Computed values

When cubic Mg2LaSr in Fm-3m is calculated with DFT-r2SCAN, the calculated VBM–CBM gap is 0.00 eV.
When rhombohedral AuRbBr2 in R-3m is calculated with r²SCAN+rVV10, the calculated VBM–CBM gap is 3.56 eV.
We ran DFT-HSE06 on C12H10Br2N2Zn in P-1 and found that its calculated VBM–CBM gap is 2.85 eV.
We ran DFT-r2SCAN on monoclinic GaAuAg2F6 in C2/m and found that its calculated VBM–CBM gap is 1.64 eV.
When monoclinic UPr2Ba3As6 in C2/m is calculated with DFT-HSE06 (remark: 4f levels left out), the calculated VBM–CBM gap is 0.96 eV.
We ran DFT-r2SCAN on tetragonal NpBaNa2F8 in I-4m2 and found that its calculated VBM–CBM gap is 1.77 eV.
When triclinic NpBeBaN3 in P-1 is calculated with DFT-r2SCAN, the calculated VBM–CBM gap is 0.65 eV.
We ran DFT-HSE06 on Sc2TeSe in P-6m2 and found that its calculated VBM–CBM gap is 0.00 eV.
We ran DFT-HSE06 on tetragonal CdAg2O4 in I4_1/a and found that its calculated VBM–CBM gap is 2.15 eV.
When C10H13Br2N in Fdd2 is calculated with DFT-HSE06, the calculated VBM–CBM gap is 4.10 eV.
When C10H16Cl3N5Os in C2/c is calculated with DFT-HSE06, the calculated VBM–CBM gap is 3.26 eV.
When tetragonal TbCsSe4 in P4/nbm is calculated with DFT-HSE06 (remark: 4f levels left out), the calculated VBM–CBM gap is 1.25 eV.
We ran DFT-HSE06 on cubic PtRhLiSi in F-43m and found that its calculated VBM–CBM gap is 0.00 eV.
We ran DFT-r2SCAN on Sr4Ca3 in I4/mmm and found that its calculated VBM–CBM gap is 0.00 eV.
We ran DFT-HSE06 on tetragonal AuCu4Sr2Sb3 in P-4m2 and found that its calculated VBM–CBM gap is 0.00 eV.
We ran r²SCAN+rVV10 on rhombohedral V4PdTe8 in R-3m and found that its calculated VBM–CBM gap is 0.00 eV.
When monoclinic DySm2Na3Se6 in C2/m is calculated with r²SCAN+rVV10 (remark: 4f levels left out), the calculated VBM–CBM gap is 2.11 eV.
We ran DFT-HSE06 on tellurohauchecornite (Ni9BiTeS8) and found that its calculated VBM–CBM gap is 0.00 eV.
When orthorhombic Ag2YTmTe4 in Cmm2 is calculated with DFT-HSE06 (remark: 4f levels left out), the calculated VBM–CBM gap is 1.41 eV.
When cubic PaRbS3 in Pm-3m is calculated with DFT-HSE06, the calculated VBM–CBM gap is 2.13 eV.
We ran DFT-HSE06 on trigonal PdAg6F8 in P-31m and found that its calculated VBM–CBM gap is 2.10 eV.
We ran DFT-r2SCAN on trigonal ZrAcSbO6 in P-31c and found that its calculated VBM–CBM gap is 4.12 eV.
We ran DFT-HSE06 on rhombohedral GaFe3Li4O8 in R-3m and found that its calculated VBM–CBM gap is 2.96 eV.
We ran DFT-HSE06 on tetragonal NbHfCrO6 in P4_2nm and found that its calculated VBM–CBM gap is 3.68 eV.
When Pa(PO4)F2 in Pmmn is calculated with DFT-HSE06, the calculated VBM–CBM gap is 5.21 eV.
When tetragonal MnCrCaC2 in I-4m2 is calculated with DFT-r2SCAN, the calculated VBM–CBM gap is 0.00 eV.
We ran DFT-HSE06 on tetragonal W2ZnCuSr4O12 in P4/m and found that its calculated VBM–CBM gap is 2.97 eV.
When CaAcBiTe in R3m is calculated with r²SCAN+rVV10, the calculated VBM–CBM gap is 0.62 eV.
We ran DFT-HSE06 on monoclinic MgCoCm2O6 in P2_1/c and found that its calculated VBM–CBM gap is 2.55 eV.
We ran DFT-HSE06 on rhombohedral NaK4H5 in R-3m and found that its calculated VBM–CBM gap is 4.46 eV.
When tetragonal Ir4MnY2Ge3 in P-4m2 is calculated with DFT-r2SCAN, the calculated VBM–CBM gap is 0.00 eV.
We ran DFT-r2SCAN on orthorhombic Ga2Ir3Mg3 in Immm and found that its calculated VBM–CBM gap is 0.00 eV.